PbPtO2 (lead platinum oxide) (No. 74) by HSE06 hybrid DFT -> computed direct band gap 0.88 eV, computed band gap with SOC 0.75 eV, computed lowest direct energy gap with spin–orbit effects 0.75 eV